First-principles data

Formula & System & Theory & Remark & Result \\
\hline
supported Ti_5 cluster on bare MgO(100) & lowest heaped or upright form & r²SCAN+rVV10 & - & shortest Ti-Ti internuclear distance in the cluster 2.39 Å; distance to the nearest surface O atom 2.02 Å; cluster net charge from Bader analysis 0.11 e; μ$_{spin}$(cluster), Hirshfeld 4.1 Bohr magnetons; cluster adhesion energy referenced to the unrelaxed gas-phase cluster in its supported shape (positive means bound) 5.22 eV \\
a 5-atom Ti cluster on α-cristobalite SiO2(101) with 4.9 single silanols per nm² & lowest flat-lying form & r²SCAN+rVV10 & may include a change of the surface itself; the flat form isn't level & shortest Ti-Ti internuclear distance in the cluster 2.43 Å; distance to the nearest surface O atom 2.01 Å; cluster net charge from Bader analysis 2.62 e; μ$_{spin}$(cluster), Hirshfeld 3.6 Bohr magnetons; cluster adhesion energy referenced to the unrelaxed gas-phase cluster in its supported shape (positive means bound) 4.83 eV \\
a 3-atom Ti cluster on Si(111), with one CH3 on each top Si atom & lowest heaped or upright form & r²SCAN+rVV10 & - & shortest Ti-Ti internuclear distance in the cluster 2.26 Å; distance to the nearest surface H atom 2.15 Å; cluster net charge from Bader analysis 0.49 e; μ$_{spin}$(cluster), Hirshfeld 4.0 Bohr magnetons; cluster adhesion energy referenced to the unrelaxed gas-phase cluster in its supported shape (positive means bound) 0.69 eV \\
a 2-atom Ti cluster on bare WC(0001), ending in W & lowest flat-lying form & r²SCAN+rVV10 & - & shortest Ti-Ti internuclear distance in the cluster 3.11 Å; distance to the nearest surface W atom 2.57 Å; cluster net charge from Bader analysis 1.41 e; μ$_{spin}$(cluster), Hirshfeld 3.1 Bohr magnetons; cluster adhesion energy referenced to the unrelaxed gas-phase cluster in its supported shape (positive means bound) 8.25 eV \\
Ti6 cluster on Ta(110) & lowest heaped or upright form & r²SCAN+rVV10 & - & shortest Ti-Ti internuclear distance in the cluster 2.48 Å; distance to the nearest surface Ta atom 2.48 Å; cluster net charge from Bader analysis 2.24 e; μ$_{spin}$(cluster), Hirshfeld 2.0 Bohr magnetons; cluster adhesion energy referenced to the unrelaxed gas-phase cluster in its supported shape (positive means bound) 17.85 eV \\
3-atom Ti cluster on Ru(0001), with a full layer of H in fcc hollows & lowest form found, including any reaction with the surface & r²SCAN+rVV10 & it reacts with the surface, and a lower structure may well be missing & shortest Ti-Ti internuclear distance in the cluster 2.85 Å; distance to the nearest surface H atom 1.89 Å; cluster net charge from Bader analysis 4.41 e; μ$_{spin}$(cluster), Hirshfeld 0.0 Bohr magnetons; cluster adhesion energy referenced to the unrelaxed gas-phase cluster in its supported shape (positive means bound) 14.03 eV \\
titanium cluster (n = 2) on a graphene support & lowest flat-lying form & r²SCAN+rVV10 & - & shortest Ti-Ti internuclear distance in the cluster 2.49 Å; distance to the nearest surface C atom 2.30 Å; cluster net charge from Bader analysis 1.59 e; μ$_{spin}$(cluster), Hirshfeld 1.0 Bohr magnetons; cluster adhesion energy referenced to the unrelaxed gas-phase cluster in its supported shape (positive means bound) 2.99 eV \\
a 4-atom Ti cluster on monolayer MoS2 & lowest heaped or upright form & r²SCAN+rVV10 & - & shortest Ti-Ti internuclear distance in the cluster 2.64 Å; distance to the nearest surface S atom 2.28 Å; cluster net charge from Bader analysis 2.85 e; μ$_{spin}$(cluster), Hirshfeld 3.6 Bohr magnetons; cluster adhesion energy referenced to the unrelaxed gas-phase cluster in its supported shape (positive means bound) 7.21 eV \\
Ti_4 on ML 1T-HfS$_2$ & lowest heaped or upright form & r²SCAN+rVV10 & - & shortest Ti-Ti internuclear distance in the cluster 2.56 Å; distance to the nearest surface S atom 2.32 Å; cluster net charge from Bader analysis 3.01 e; μ$_{spin}$(cluster), Hirshfeld 1.5 Bohr magnetons; cluster adhesion energy referenced to the unrelaxed gas-phase cluster in its supported shape (positive means bound) 9.43 eV \\
Ti_5 cluster on uncovered β-Mo$_2$N(001) & lowest heaped or upright form & DFT-PBEsol & - & shortest Ti-Ti internuclear distance in the cluster 2.46 Å; distance to the nearest surface N atom 1.92 Å; cluster net charge from Bader analysis 2.57 e; μ$_{spin}$(cluster), Hirshfeld 0.0 Bohr magnetons; cluster adhesion energy referenced to the unrelaxed gas-phase cluster in its supported shape (positive means bound) 15.09 eV \\
supported Ti_6 cluster on bare GaN(10$\bar{1}$0) & lowest flat-lying form & r²SCAN+rVV10 & - & shortest Ti-Ti internuclear distance in the cluster 2.78 Å; distance to the nearest surface N atom 1.82 Å; cluster net charge from Bader analysis 5.21 e; μ$_{spin}$(cluster), Hirshfeld 8.1 Bohr magnetons; cluster adhesion energy referenced to the unrelaxed gas-phase cluster in its supported shape (positive means bound) 20.18 eV \\
a 4-atom Ti cluster on Ir(111) & lowest flat-lying form & r²SCAN+rVV10 & - & shortest Ti-Ti internuclear distance in the cluster 3.11 Å; distance to the nearest surface Ir atom 2.31 Å; cluster net charge from Bader analysis 4.50 e; μ$_{spin}$(cluster), Hirshfeld 0.5 Bohr magnetons; cluster adhesion energy referenced to the unrelaxed gas-phase cluster in its supported shape (positive means bound) 19.81 eV \\
Ti6 cluster on Cu(100) & lowest flat-lying form & r²SCAN+rVV10 & its magnetic state differs between methods & shortest Ti-Ti internuclear distance in the cluster 2.52 Å; distance to the nearest surface Cu atom 2.50 Å; cluster net charge from Bader analysis 3.75 e; μ$_{spin}$(cluster), Hirshfeld 8.8 Bohr magnetons; cluster adhesion energy referenced to the unrelaxed gas-phase cluster in its supported shape (positive means bound) 15.44 eV \\
5-atom titanium cluster on the (0001) surface of titanium & lowest flat-lying form & DFT-PBEsol & the program warned about an electronic state; the slab's magnetism may be an artefact & shortest Ti-Ti internuclear distance in the cluster 2.77 Å; distance to the nearest surface Ti atom 2.51 Å; μ$_{spin}$(cluster), Hirshfeld 0.0 Bohr magnetons; cluster adhesion energy referenced to the unrelaxed gas-phase cluster in its supported shape (positive means bound) 17.59 eV \\
a 6-atom Ti cluster on bare θ-TaN(0001), ending in Ta & lowest flat-lying form & DFT-PBEsol & - & shortest Ti-Ti internuclear distance in the cluster 2.40 Å; distance to the nearest surface Ta atom 2.59 Å; μ$_{spin}$(cluster), Hirshfeld 0.0 Bohr magnetons; cluster adhesion energy referenced to the unrelaxed gas-phase cluster in its supported shape (positive means bound) 20.51 eV \\